Simulation summary

We ran r2SCAN+rVV10 on a 3-layer stack of BN in Ab Ca Ab stacking (sites lettered from the bottom, anions in capitals, in an applied vertical field D/ε0, positive upward, atoms held fixed, steps are vacuum above minus below, without the applied field's own drop) (remark: not checked against measurements) and found that its ΔV at D/ε0 = 2 V/nm is 1235.0 mV.